DFT results

Crystal; Symmetry; System; Functional; Remark; Result
HfP2O6F2; P-3m1; sheet, 3 layers; HSE06+D3; -; theoretical bandgap 6.77 eV
Ba3In2P4; C2/m, no. 12; -; DFT (r2SCAN); -; "ρ_calc 4.711 g cm⁻³; mean nearest-neighbor separation 2.759 Å; cell parameter a 14.78 Å; unit-cell parameter b 4.379 Å; c lattice constant 10.09 Å; interaxial angle β in the conventional cell 124.2 degrees"
Ca6AlFeO2; Fm-3m, no. 225; -; DFT-LDA; doubtful; ΔE_f -1.24 eV/atom
ordered In0.8Ga0.2N; I-4, no. 82; silicon atom occupying a nitrogen lattice site (Si_N) (next to 4 In), 1/15 substitution; hybrid DFT (HSE06); -; substitution energy 3.67 eV
Na2CdSiSe4; I-4, no. 82; (100) face, 6.7 Å thick; hybrid DFT (HSE06); -; theoretical bandgap 2.94 eV
Rb2NaZrOF5; I4mm; neutral Na-on-Rb antisite, 30-atom cell, from the pure elements; AM05; -; E_f 0.70 eV
In4Al2PAs5; P3m1, no. 156; neutral arsenic vacancy defect (v_As) (site 2 of 5), pure-element reservoirs, 36-atom supercell; MACE-MPA-0 (machine-learned potential); -; E_f 2.97 eV
Ge2C; I41/amd, no. 141; (110) face, 3.7 Å thick; hybrid DFT (HSE06); -; electronic density of states near the Fermi level (within about 0.2 eV) 0.359 states/eV per atom
CdSbSe2I; C2/m, no. 12; -; DFT (PBEsol); -; electron effective mass 0.23 m_e
Ti3Nb2C2N3; I4/mmm, no. 139; (110) face, 8.6 Å thick; hybrid DFT (HSE06); -; electronic density of states near the Fermi level (within about 0.2 eV) 0.309 states/eV per atom
Fe4Pt4Ni; I4/mmm; -; EAM (force field); -; "C44 84.39 GPa; Poisson's ratio (Voigt–Reuss–Hill average) 0.384; longitudinal acoustic velocity (polycrystalline average) 4.145 km/s; polycrystalline transverse sound velocity 1.796 km/s; Debye temperature from elastic constants 260.4 K"
Mg2FeGa3; P63/mmc, no. 194; -; DFT-LDA; -; "electronic density of states near the Fermi level (within about 0.4 eV) 0.576 states/eV per atom; spin polarisation of the electronic states near the Fermi level -16.42 %; largest on-site spin moment 0.967 μB"
BaMo6Te6; P-6; -; DFT (r2SCAN); -; "cell parameter a 9.592 Å; c lattice constant 4.604 Å"
copper(III) oxide (Cu2O3); Fdd2, no. 43; (010) face, 5.9 Å thick; HISS; -; theoretical bandgap 2.01 eV
SrTiN2; -; slab model of the (100) surface, ~10 Å thick; HISS+SOC; -; theoretical bandgap 3.00 eV
BaIrGaO6; P312, no. 149; neutral hydrogen interstitial (H_i), supercell size: 27 atoms; DFT (r2SCAN); -; displacement d_max of the most displaced host atom 0.324 Å